Calculated properties

first transition state in the aqueous cleavage of the Si-C bond of SiF3-CH2OH (a cluster model of a low-k film, as made or after a plasma) by OH⁻, 3 further explicit waters, etchant at 1 mol/L, associative path; at this point: Si-O forms and H transfer / B3LYP-D4/C-PCM / silicon–carbon separation along the bond to the leaving group: 1.868 angstrom / magnitude of the unstable-mode frequency: 76 cm^-1 / length of the forming Si–O bond: 2.705 angstrom / ∠(forming bond, bond to LG): 79 °
atomic H adsorbed on Al/Co-terminated CoAl(110) precovered with 6.6 Cl per nm², 0.91 nm² cell / r2SCAN+rVV10//rev-vdW-DF2 (remark: the same calculation in rev-vdW-DF2 missed its lab check on clean surfaces; the slab's lower magnetic state isn't used) / reaction energy of formation from gaseous H₂: -0.65 eV / ΔΔE_ads vs. clean surface (positive = weaker binding): 0.21 eV
amorphous oxide of In and Zn in the atomic ratio 5:1, O atom (bonded to 4 In; 3.92 Å from the defect) at an O vacancy (charge +2; the missing O was bonded to 4 In; nearest metals In at 2.3 Å, In at 2.7 Å, In at 2.7 Å, In at 2.9 Å and In at 3.5 Å) / HSE06 on r2SCAN geometries (remark: such values missed their lab check; a learned potential made the glass; includes a lasting rearrangement of the glass) / nuclear quadrupole coupling constant C_Q of ¹⁷O: -2.36 MHz
reaction MoBr₄(g) + 3/2 H₂(g) → Mo(s) + 1/2 Br₂(g) + 3 HBr(g), per Mo atom deposited / CCSD(T) with measured sublimation enthalpies / heat of reaction at 298 K (ΔH): 0.40 eV
hydroxylated alpha-Al₂O₃ (0001) surface with 15.3 bridging OH groups per square nanometre, reaction (O)2AlEt* + H2O → (O)2Al(OH)* + C2H6 (co-reactant's ligand exchange; following O-H* + AlEt3 → O-AlEt2* + C2H6 and then O-H* + O-AlEt2* → (O)2AlEt* + C2H6; the grafted Al is bonded to two O and one OH of the surface), 1.37 nm² cell / transition-state theory on HSE06-D3(BJ)//r2SCAN+rVV10 (remark: r2SCAN+rVV10 missed its lab check on barriers) / base-10 logarithm of the per-site rate (s⁻¹, per free site) of barrier crossing from the gas at 1 Torr and 100 °C: -3.0 / base-10 logarithm of the per-site rate (s⁻¹, per free site) of barrier crossing from the gas at 1 Torr and 200 °C: -1.8 / base-10 logarithm of the per-site rate (s⁻¹, per free site) of barrier crossing from the gas at 1 Torr and 300 °C: -1.0 / base-10 logarithm of the per-site rate (s⁻¹, per free site) of barrier crossing from the gas at 1 Torr and 400 °C: -0.4 / log10 of the surface reaction rate constant in s⁻¹, starting from the adsorbed state, at 100 °C: -0.3 / log10 of the surface reaction rate constant in s⁻¹, starting from the adsorbed state, at 200 °C: 2.5
ordered Hf₀.₅Zr₀.₅O₂ (Pc), vacant O site neighboring a Ga substitutional on Hf, polar orthorhombic phase, Hf and Zr in alternate (001) planes, charge -2, spin 1/2, on the O site with 2 Hf and 1 Zr at a mean 2.11 Å, about C1 symmetry, nucleus: Zr with 7 O at 2.04 to 2.25 Å, 3.52 Å from the atom with the most spin / r2SCAN on HSE06 geometries (remark: hardly checked against measurements for such a metal; much of the isotropic part may be the PAW potential's error; the isotropic part is numerically unsure by about 3 MHz; the orbital term is left out, and may be large; the isotropic part lacks core polarization; in a test radical the isotropic part was over 25% off the all-electron value) / isotropic ⁹¹Zr HFCC: -7.43 MHz
α-cristobalite SiO₂(101) with a single-silanol density of 4.9 nm⁻², band of the rock of CH3 bonded to Si (the highest in wavenumber of 3 such; 3 modes per cell) at the reacting site before the step O-SiMe3* + AlCl3 → O-AlCl2* + SiMe3Cl (earlier: SiMe3(NMe2) binds at O-H and loses NMe2 as HNMe2), 1.6 nm² cell / r2SCAN+rVV10 (remark: such values missed their lab check in r2SCAN+rVV10) / intensity-weighted mean harmonic frequency: 856 cm^-1 / harmonic frequency of the deuterated isotopologue (D replacing H): 752 cm^-1
amorphous multicomponent oxide with In, Ga and Zn cations in a mole ratio of 5:1:6, O atom (bonded to 3 In and 1 Zn; 3.21 Å from the defect) at an O vacancy (charge +2; the missing O was bonded to 1 In and 3 Zn; nearest metals Zn at 2.2 Å, In at 2.3 Å, Zn at 2.3 Å, Zn at 2.9 Å and Zn at 3.7 Å) / r2SCAN (remark: not checked against measurements; a learned potential made the glass; includes a lasting rearrangement of the glass; without the cell's charged background, about 0.2 eV higher per unit of positive charge; with the core hole its sign may differ) / initial-state contribution to the O 1s binding energy shift from the average over O atoms in the defect-free film: 0.33 eV / change in the atom's initial-state O 1s binding energy on introducing the defect: 0.07 eV
cubic aluminum arsenide, Si substitutional on Al neighboring an O substitutional on As, charge 0, C3v symmetry, local vibrational mode: the 8th highest of 8, 2-fold degenerate, in a phonon gap / r2SCAN / mode kinetic energy fraction on the 3rd-largest contributor of 3 nearby As atoms: 0.03
amorphous In-Ga-Zn oxide (In:Ga:Zn = 1:1:2), In atom (bonded to 5 O; 3.61 Å from the defect) at interstitial H (charge -1; as H on metal; nearest metals Ga at 1.7 Å, In at 1.9 Å, Zn at 2.8 Å, Zn at 2.9 Å and Zn at 3.2 Å) / r2SCAN (remark: such values missed their lab check, which had only other elements; a learned potential made the glass; usually not the lowest form at this charge) / C_Q(¹¹⁵In): -228 MHz / quadrupolar asymmetry parameter ηQ: 0.72
Pt (platinum) (Fm3̄m), substrate-free layer, 0.68 nm thick, parallel to the (111) plane, 3 atomic layers, with 7.5 O atoms/nm² adsorbed in an ordered layer on the top face, 300 K, current along [10-1] / RPBE on rescaled PBEsol geometries (remark: not checked against measurements) / ballistic Landauer conductance per width: 8.38 G₀/nm / Sharvin conductance per unit cross section GSh/A: 0.940 ×10¹⁵ S/m² / ballistic conductance per unit area relative to bulk: 0.467 / σ/σ_bulk (same constant τ): 0.281 / fraction of the adsorbate-free film's ballistic conductance along the same lattice direction: 0.519
AlN(10-10), with one OH on each top Al and one H on each top N, etch step *Al + *OH + HF(g) + HF(g) → *Al-F + HF(g) + H2O(g) (HF turning OH into H2O, with a second HF as the proton's relay), 0.93 nm² cell / r2SCAN+rVV10 (remark: the surface is metastable, as it has a lower form) / Al-F distance at the transition state (a bond that the reaction forms): 2.58 Å / F-H distance at the transition state (a bond that the reaction forms): 1.17 Å / O-H distance at the transition state (a bond that the reaction forms): 1.04 Å / transition-state F-H bond length, shorter of the two bonds broken: 1.10 angstrom / F-H distance at the TS (longer of the two bonds cleaved): 1.40 angstrom / scissile O–Al bond length in the transition structure: 1.83 angstrom
additional S atom in a-MoN, in one cell, at the most stable site, with nearby atoms Mo 2.39, Mo 2.44, Mo 2.52, Mo 2.54, Mo 2.60, N 2.73, Mo 2.77, Mo 2.90 Å away, without zero-point energy / RPBE on rescaled r2SCAN geometries (remark: not checked against measurements; a most stable site has a host atom moved to another place, and a lower one may have been missed; a learned potential made the glass) / energy change per atom on dissolving from triplet S₂ gas into the most stable site: -0.39 eV
the aqueous equilibrium [Co(C6H5N3)(H2O)5]³⁺ ⇌ [Co(C6H5N3)(OH)(H2O)4]²⁺ + H⁺, ligand, in any protonation state: benzotriazole / PBE0-D3(BJ)/SMD//B3LYP-D4 with no outer waters and a literature proton hydration energy (remark: the same calculation in ωB97M-V/SMD missed its lab check; the method's mean absolute error on like measurements is 4.1 log units) / pKa (25 °C): -2.3
4H-silicon carbide, Cl substitutional on C neighboring antisite C on the Si sublattice, on the hexagonal site of C and the quasi-cubic site of Si, net spin 1 μB at charge +2 and 0 μB at charge +1, in a metastable form at charge +2 / r2SCAN (remark: this method missed its lab check) / transition level ε(+2/+1) measured from the VBM: 1.61 eV / transition level ε(+2/+1) measured down from the CBM: 1.00 eV
Ge4Se3S (P-1), Sn on Ge's site, an ordered alloy, on the 2i site with 1 S + 2 Se neighbours at a mean 2.53 Å, with the pure elements as reservoirs / r2SCAN+rVV10 with HSE06 band edges (remark: not checked against measurements) / formation energy (EF = Eg/2): -0.50 eV / q minimizing the formation energy E_f(q) at EF = Eg/2 above the VBM: 0.00 e
TiSi₂ (titanium disilicide) (Fddd), Ir substitutional on Si / r2SCAN (remark: not checked against measurements) / heat of solution of iridium (references: bulk Ir and bulk Si): 0.88 eV
amorphous Ga-Zn oxide (Ga:Zn = 1:1), O atom (bonded to 1 Ga and 2 Zn; 2.35 Å from the defect) at an O vacancy holding one H (charge -1; as H on metal; the missing O was bonded to 2 Ga and 2 Zn; nearest metals Ga at 1.7 Å, Zn at 2.1 Å, Ga at 2.3 Å, Zn at 2.4 Å and Zn at 2.8 Å) / HSE06 on r2SCAN geometries (remark: such values missed their lab check; a learned potential made the glass; it may ionize in a larger cell; metals trap two of the electrons) / nuclear quadrupole coupling constant C_Q of ¹⁷O: 4.76 MHz
thermal ALD MoSi₂ from MoOCl₄ + SiH₃Cl (in that order) on Mo/Si-terminated tetragonal MoSi₂(110), doses: 10 Pa for 2 s then 100 Pa for 10 s, with 5 s purges / a mean-field microkinetic model on r2SCAN+rVV10//rev-vdW-DF2 (worse than guessing on published processes) (remark: this model missed its lab check; some by-products' volatility is assumed; no growth of MoSi2, with solid SiO2 favoured; that may be false, as this functional puts deposition too far uphill) / net Mo growth per cycle at 100 °C: 0.00 atoms/nm² / net Si growth per cycle at 100 °C: 0.00 atoms/nm² / net Mo growth per cycle at 200 °C: 0.00 atoms/nm² / net Si growth per cycle at 200 °C: 0.00 atoms/nm² / net Mo growth per cycle at 300 °C: 0.00 atoms/nm² / net Si growth per cycle at 300 °C: 0.00 atoms/nm²
Rh(CH2CHCH2)(CO)2 adsorbed on Al/Rh-terminated RhAl(110) precovered with 15.8 Al per nm², 1.01 nm² cell / optB88-vdW//rev-vdW-DF2 (remark: the same calculation in rev-vdW-DF2 missed its lab check on clean surfaces; the surface itself rearranges) / ΔE_ads (negative for stable adsorption): -2.27 eV
gas-phase proton-transfer reaction WOCl₄ + HBr → WOBrCl₃ + HCl / ωB97X-D3(BJ) / length of the first reactant's tungsten–chlorine bond undergoing reaction: 2.28 angstrom / Mayer bond order of the reacting W-Cl bond in the first reactant: 1.10 / W Hirshfeld charge (first reactant): 0.69 e / length of the reacting H–Br bond in the second reactant: 1.42 angstrom / H–Br Mayer bond order in the second reactant (reacting bond): 0.99
Aurivillius-phase SBT (Cmc2₁), B substitutional on Sr, in the growth that favours it most, with chemical potentials relative to the elements of -3.26 eV for B and -5.01 eV for Sr / r2SCAN with HSE06 band edges + a hydrogenic model with r2SCAN's band mass (remark: not checked against measurements) / charge-state 0 formation energy (EF at the VB maximum): 2.93 eV
interstitial hydrogen in amorphous indium gallium zinc oxide (In:Ga:Zn = 2:3:1) / HSE06 (remark: a learned potential made the glass; not checked against measurements; in r2SCAN it would probably ionise first at some sites) / site-to-site variation (standard deviation) of the lowest single-step migration energy, H moving among metals at charge -1: 0.31 eV
amorphous oxide of In and Ga in the atomic ratio 2:1, O atom (bonded to 3 In and 1 Ga; 2.69 Å from the defect) at an O vacancy (charge +2; the missing O was bonded to 2 In and 2 Ga; nearest metals Ga at 2.3 Å, Ga at 2.3 Å, In at 2.4 Å, In at 2.4 Å and In at 3.6 Å) / r2SCAN (remark: such values missed their lab check; a learned potential made the glass) / nuclear quadrupole coupling constant C_Q of ¹⁷O: 2.63 MHz / quadrupolar asymmetry parameter ηQ: 0.69